Ga2SeS (Pmn21), (010) surface by r2SCAN+rVV10 → ionization potential 6.28 eV
InPt9Ni3Hf3 (P-6m2, no. 187) by r²SCAN (remark: the magnetic order is undecided) → net magnetization 0.05 Bohr magnetons per atom
Ti3PbO7(101) surface (P21/m, no. 11) by r²SCAN → surface energy σ 0.72 J/m²
NiCuAsO4 (Cmcm, no. 63) by r2SCAN+U → net magnetization 0.00 Bohr magnetons per atom
InAlO3 (R3c) by HSE06 → calculated lowest direct bandgap 4.22 eV, calculated electronic band gap E_g with SOC included 4.22 eV, calculated density 6.22 g/cm³, decomposition energy ΔE_d (compound minus competing phases) 67 meV atom⁻¹
AgRb2SbO4(100) surface (P4/mmm, no. 123) by r²SCAN → surface energy σ 0.52 J/m²
Sc2PbO4 (Pnma, no. 62) by r²SCAN → formation energy per atom -3.04 eV/atom
Ni21B20 (C2/m), (001) surface by r²SCAN → adsorption energy of intact CH4 (r²SCAN) -0.45 eV
HfMg (P-6m2, no. 187) by r2SCAN+rVV10 → average volume per atom 22.3 Å³ per atom
Dy2O2CN2(01-11) surface (P-3m1, no. 164) by HSE06, with the vacuum from r2SCAN (remark: 4f levels left out) → depth of the HSE06 conduction band minimum below the vacuum level 1.24 eV, HSE06 ionisation potential (IP) for the lowest-energy facet 6.43 eV
RbLi11TaSb3S16 (P-1) by PBEsol → surface energy weighted by Wulff facet area fractions 0.18 J/m², Wulff area fraction of the main facet family 60 %, flatness of the minimum-surface-energy crystal shape 3.03, elongation of the Wulff shape 1.07, formation energy of a 5 nm nanoparticle -0.874 eV/atom
Ge17Te2 (R-3m, no. 166) by r2SCAN+rVV10 → formation energy per atom 0.03 eV/atom
Ir2Ru4Pt3Cu3O24 (P2, no. 3) by r²SCAN → max. atomic moment 1.18 μB, spontaneous magnetization 0.00 T, absolute spin polarisation at the Fermi level 0.00 %, E(lowest non-FM order) − E(FM) -46 meV per magnetic atom
Al3RuNi2La3 (P-62m, no. 189) by r²SCAN → rigidity modulus 28 GPa, E-modulus 74 GPa
K6H4O (R-3c, no. 167) by r2SCAN+rVV10 → rigidity modulus 7 GPa, E-modulus 18 GPa
In3Te2Se (I4/mmm, no. 139), neutral indium monovacancy (V_In), In-rich chemical potentials by r2SCAN+rVV10 → ΔE_f -0.02 eV
MgZn2-type Au2K(10-13) surface by r²SCAN → surface energy σ 0.46 J/m²
ZrCuKTeSe2 (Pnma, no. 62) by r²SCAN → formation energy per atom -1.20 eV/atom
CaSr2F6 (Immm, no. 71) by HSE06 → calculated lowest direct bandgap 9.23 eV
W3Al2N6 (Cmcm, no. 63) by r²SCAN → average volume per atom 10.5 Å³ per atom
Ti7AcRb32O31F (P1, no. 1) by r²SCAN → average volume per atom 21.9 Å³ per atom
MoGeSi(201) surface (Pnma, no. 62) by r²SCAN → WF 4.67 eV
Be12MgC5N2 (R-3m, no. 166), hydrogen at an interstitial site (H_i) by the study of a defect (r2SCAN+rVV10, against HSE06's band edges) → E_form (mid-gap Fermi level, growth conditions favoring the defect) 3.16 eV
PaThN2 (P4/mmm, no. 123) by r²SCAN → calculated band-gap energy 0.00 eV